ωB97X-D3(BJ) predicts that the transition state of the gas-phase reaction Hf(CH3O)(MeCp)2(CH3) + HOSiH2OSiH2OH → Hf(OSiH2OSiH2OH)(CH3O)(MeCp)(CH3) + MeCpH (singlet path, step 2 of 2; path: direct proton transfer from the second OH; second reactant: a molecular model of a pair of neighbouring silanols; surface modeled: silica; MeCpH: 1-methylcyclopentadiene) has a Hf–C separation for the bond that undergoes scission in the reaction of 4.62 Å, a Mayer bond order of the Hf–C bond broken in the reaction of 0.00, a H-O distance (shorter bond that the reaction breaks) of 1.21 Å, a H-O Mayer bond order (shorter bond that the reaction breaks) of 0.45, a H-O distance (longer bond that the reaction breaks) of 4.27 Å and a H-O Mayer bond order (longer bond that the reaction breaks) of 0.00.
r2SCAN on HSE06 geometries gives Al on Ga's site next to Cd on Ga's site in wurtzite GaN [P63mc] (charge 0, spin 1/2, about Cs symmetry, nucleus: Ga with 4 N at 1.92 to 1.96 Å, 5.16 Å from the atom with the most spin, mean of 2 alike) (remark: the isotropic part lacks core polarization; in a test radical the isotropic part was over 25% off the all-electron value) a ⁶⁹Ga isotropic hyperfine coupling of -19.5 MHz and a dipolar hyperfine coupling T(⁶⁹Ga) (A∥ = A_iso + 2T) of 2.58 MHz.
r2SCAN meta-GGA gives Zn-doped AlP (F-43m, 3.8×10²⁰ cm⁻³, 1.56% of Al sites substituted) (neutral dopants arranged periodically, fixed undoped r2SCAN cell, without spin-orbit interaction) (remark: the same calculation in HSE06 missed its lab check) a calculated dopant-induced band-gap change ΔE_g between host-derived band edges of -0.060 eV.
GGA-PBEsol gives polar orthorhombic (Pca21) HfO2 with N on 3.12% of the anion sites and F on 3.12% of the anion sites (zero stress, Hf32O60N2F2 supercell, homogeneous switching via Pbcm with O atoms crossing the cation planes) (remark: the same calculation in r2SCAN+rVV10 missed its lab check; real films switch at far lower fields) an ideal coercive field from the steepest point of the switching energy profile, forward of 20.2 MV/cm and an intrinsic coercive field from the maximum slope of the switching path, backward of 20.2 MV/cm.
r2SCAN+rVV10//rev-vdW-DF2 gives COOH on Ru(0001) with 1.3 cod nm⁻² preadsorbed (1.59 nm² cell, cod: 1,5-cyclooctadiene) (remark: the same calculation in rev-vdW-DF2 missed its lab check on clean surfaces; the clean surface's cell may differ in width) an adsorption energy difference from the bare surface (positive if weaker) of -0.14 eV.
optB88-vdW//rev-vdW-DF2 gives the reaction 2 Ni(CO)4(g) + 3/2 [Al(CH3)3]2(g) → Ni2Al3(s) + 9/2 C2H6(g) + 8 CO(g) (remark: this method missed its lab check, putting depositions too far uphill) an E_elec(products) − E_elec(reactants) of 1.38 eV, a Gibbs free energy of reaction at 200 °C and 1 bar partial pressure of each gas of -3.95 eV, a Gibbs free energy of reaction at 300 °C and 1 bar partial pressure of each gas of -5.03 eV and a Gibbs free energy of reaction at 400 °C and 1 bar partial pressure of each gas of -6.07 eV.
r2SCAN meta-GGA gives β-Ga2O3 (C2/m) with Bi on 1.67% of the Ga sites (6.3×10²⁰ cm⁻³) (periodic array of neutral dopants, site beside 6 O, at the undoped r2SCAN lattice) (remark: not checked against measurements) a mean linear strain ε_lin if the fixed-cell constraint were released of 0.361 %, a fractional change in lattice parameter a upon cell relaxation of 0.398 %, a lattice strain along b if the cell were freed of 0.455 %, a strain along c* (normal to a and b) with the cell relaxed of 0.229 %, a linear lattice dilation per unit dopant density of 5.68 Å³ and a calculated change in E_g due only to the lattice strain from the dopants of -0.085 eV.
rev-vdW-DF2 predicts that N2H4 on I-precovered Mo(321) (6.3 I/nm²) (in-plane cell area 1.11 nm²) has a closest N(ads)–Mo(surf) contact of 2.27 Å, a nitrogen–hydrogen bond length in the adsorbate of 1.03 Å and a d(N–N) in the adsorbate of 1.46 Å.